self-standing TiO$_{2}$(001) film of 6 cationic layers derived from the bulk brookite structure, orientation given for a 9.2 × 5.4 × 5.1 Å bulk cell, each surface carrying 1 adsorbed NH$_{3}$ per 50 Å² / r2SCAN on r2SCAN+rVV10 geometries (remark: not checked against measurements; these methods wrongly put other TiO2 phases below rutile) / energy above the bulk rutile polymorph (P42/mnm) plus free NH$_{3}$ at 0 K 185.0 meV per cation / energy of the parent bulk crystal relative to bulk rutile (P42/mnm) -28.7 meV per cation